First-principles data

1. Y₃Pt₄Si₄ (Immm): DFT (r2SCAN) reflectivity at 450 nm 44 %, reflectivity at 550 nm 49 %, reflectivity at 633 nm 48 %, reflectivity at 650 nm 48 %
2. Tl₂PbNp₃O₁₂ (C2/m), neptunium-237 Mössbauer spectra: DFT (r2SCAN) ⟨δ⟩ relative to NpAl₂ -73 mm/s
3. BaSrPd (Imma): DFT (r2SCAN) L* 75, CIE a* 0.00, yellowness (b*) 14, C* (CIELAB color) 14
4. Na₂SrGdF₈ (I4̄m2): DFT (r2SCAN) maximum ρλ over the transport axes 127 ×10⁻¹⁶ Ω m², current spin polarisation P 100 %
5. ScIr₄Zn₈ (I4/mmm): DFT (r2SCAN) Sc-3d N(EF) per eV per Sc atom 0.96, Ir-5d N(EF) per eV per Ir atom 0.45, Zn-3d N(EF) per eV per Zn atom 0.015
6. AgClF₂ (P1̄): r²SCAN+rVV10 m*_DOS (electrons) 7.3 m₀, effective density of states at the conduction band edge at 300 K 5e+20 per cm³, energy of the next same-spin conduction band above the lowest conduction band 2.40 eV, valence-band hole effective mass 9.8 m₀, density of states effective mass of holes 15 m₀, 300 K effective density of valence-band states NV 1.5e+21 per cm³
7. C₈H₁₄K₂O₁₂ (P2₁/c): r²SCAN+rVV10 G-modulus 12.1 GPa, E-modulus 30.6 GPa, ν 0.27, theoretical density 1.84 g/cm³, incompressibility K 21.9 GPa, universal anisotropic index 0.79
8. MgCoTeO6 (P312): r²SCAN+U mean atoms-in-molecules (AIM) basin volume for Mg 5.0 Å^3, mean atoms-in-molecules (AIM) basin volume for Co 6.6 Å^3, mean atoms-in-molecules (AIM) basin volume for Te 8.4 Å^3, mean atoms-in-molecules (AIM) basin volume for O 12.5 Å^3
9. FrAu₂As (Cmcm): r²SCAN+rVV10 mean atoms-in-molecules (AIM) basin volume for Fr 41.4 Å^3, mean atoms-in-molecules (AIM) basin volume for Au 33.1 Å^3, mean atoms-in-molecules (AIM) basin volume for As 24.0 Å^3
10. Na2SrEuF8 (I-4m2): DFT (r2SCAN) energy above hull (E_hull) 16 meV/atom, atomization energy per atom 4.48 eV atom⁻¹, theoretical density 4.30 g/cm³
11. ZrInSn₂ (P4/mmm): DFT (r2SCAN) ⟨q_Bader⟩(Zr) 1.23 e, ⟨q_Bader⟩(In) 0.01 e, ⟨q_Bader⟩(Sn) -0.62 e
12. IrGe₂ (C2/m): DFT (r2SCAN) stiffness matrix element C11 317 GPa, stiffness matrix element C12 128 GPa, stiffness matrix element C13 91.1 GPa, stiffness matrix element C22 197 GPa, stiffness matrix element C23 125 GPa, stiffness matrix element C33 274 GPa